crystal & space group & case & method & remark & result \\
\hline
TiTa intermetallic & Imma & - & PBEsol & - & DOS near E_F (about ±0.2 eV) 1.847 states/eV per atom; Fermi-surface average of v_F 2.965 10⁵ m/s; direction-averaged Drude plasma frequency 5.796 eV; ρ_0λ averaged over transport directions 5.480 10⁻¹⁶ Ω m² \\
LiZrCu₄ intermetallic & F-43m & - & MS-PBEl & - & DOS near E_F (about ±0.2 eV) 0.572 states/eV per atom \\
CoNiAg4 & P4/mmm & on the lattice of CoNiCu4 & BLYP & - & DOS near E_F (about ±0.2 eV) 0.602 states/eV per atom; spin polarization P close to the Fermi level -45.00 %; max. atomic spin moment m_s 1.306 μB \\
TiNi intermetallic & P4/nmm & - & PBEsol & - & DOS near E_F (about ±0.2 eV) 1.234 states/eV per atom; Fermi-surface average of v_F 1.973 10⁵ m/s \\
hafnium molybdenum oxide (HfMo₂O) & Cmmm & - & AM05 & - & DOS near E_F (about ±0.2 eV) 0.656 states/eV per atom; Fermi-surface average of v_F 4.109 10⁵ m/s \\
BaCu4As2 & Cmmm & - & OFR2 & - & DOS near E_F (about ±0.2 eV) 0.388 states/eV per atom \\
rhodium cadmium antimonide (Rh₃Cd₂Sb) & P-3m1 & - & LDA & - & DOS near E_F (about ±0.2 eV) 0.684 states/eV per atom \\
niobium nickel silicide (NbNi₂Si₃) & P-4m2 & at the lattice parameters of VNi₂Si₃ & r2SCAN & - & DOS near E_F (about ±0.2 eV) 0.414 states/eV per atom \\
COZr₂ & Pmma & at the lattice parameters of Zr₂CN & PBEsol & - & DOS near E_F (about ±0.2 eV) 0.251 states/eV per atom \\
C₂NTi₃ & P-3m1 & - & optB86b-vdW & - & DOS near E_F (about ±0.2 eV) 0.243 states/eV per atom \\
GeSc₂Se & R-3m & - & r2SCAN & - & DOS near E_F (about ±0.2 eV) 0.160 states/eV per atom; Fermi-surface average of v_F 5.575 10⁵ m/s \\
Pb2CdSnTe4 & P4mm & -2.4% biaxial strain in the (110) plane & WC & - & DOS near E_F (about ±0.2 eV) 0.119 states/eV per atom \\
HfTi2SSe5 & P3m1 & - & r2SCAN+D3(BJ) & - & DOS near E_F (about ±0.2 eV) 0.144 states/eV per atom \\
barium zinc silver germanide (BaZn₂AgGe) & I4mm & at the lattice parameters of BaMg₂AgGe & PBEsol & - & DOS near E_F (about ±0.2 eV) 0.425 states/eV per atom; direction-averaged Drude plasma frequency 4.411 eV; ω_p (basal plane) 4.370 eV; c-axis Drude plasma frequency 4.493 eV; ρ_0λ averaged over transport directions 17.31 10⁻¹⁶ Ω m²; ρ_0λ within the basal plane 16.40 10⁻¹⁶ Ω m² \\
C49-Si₂Ti & - & +1.5% [001] uniaxial strain & r2SCAN+D3(BJ)-ATM & - & DOS near E_F (about ±0.2 eV) 0.247 states/eV per atom; ΔE vs. the undeformed cell 2.813 meV/atom; axial stress under uniaxial loading (tensile positive) 4.266 GPa \\
ZrZn₇ intermetallic & Fm-3m & - & PBEsol & - & DOS near E_F (about ±0.2 eV) 0.643 states/eV per atom; Hill-averaged shear modulus G_H 23.14 GPa; Young's modulus (Voigt–Reuss–Hill average) 63.91 GPa; C11 99.06 GPa; C12 84.51 GPa; C44 47.61 GPa \\
strontium rhodium germanide (SrRhGe₃) & I4mm & - & r2SCAN & - & DOS near E_F (about ±0.2 eV) 0.341 states/eV per atom; direction-averaged Drude plasma frequency 4.189 eV; ω_p (basal plane) 3.933 eV; c-axis Drude plasma frequency 4.661 eV; ρ_0λ averaged over transport directions 18.87 10⁻¹⁶ Ω m²; ρ_0λ within the basal plane 21.94 10⁻¹⁶ Ω m² \\
LaScPt2Zn & I-4m2 & - & LDA & - & DOS near E_F (about ±0.2 eV) 0.730 states/eV per atom \\
VNi₆Bi intermetallic & P4/mmm & - & PBEsol & doubtful: the average over energy may be far from the value at the Fermi level itself, and can even change the other way & DOS near E_F (about ±0.2 eV) 0.824 states/eV per atom \\
NiRu intermetallic & Pm-3m & at the lattice parameters of NiMn & PBEsol & - & DOS near E_F (about ±0.2 eV) 1.155 states/eV per atom; Fermi-surface average of v_F 4.194 10⁵ m/s; max. atomic spin moment m_s 0.000 μB \\
Ta₂Cr intermetallic & P4/nmm & - & PBEsol & - & DOS near E_F (about ±0.2 eV) 1.027 states/eV per atom; Hill-averaged shear modulus G_H 47.81 GPa; Young's modulus (Voigt–Reuss–Hill average) 133.7 GPa; C11 305.8 GPa; C12 184.7 GPa; C13 172.9 GPa \\
BaAuAl₆ intermetallic & P4/mmm & - & LDA & - & DOS near E_F (about ±0.2 eV) 0.273 states/eV per atom \\
TiCoZn & Cmcm & - & r2SCAN+rVV10 & - & DOS near E_F (about ±0.2 eV) 0.533 states/eV per atom \\
scandium aluminum nitride (Sc₃AlN) & P6₃/mmc & - & r2SCAN & - & DOS near E_F (about ±0.2 eV) 0.807 states/eV per atom \\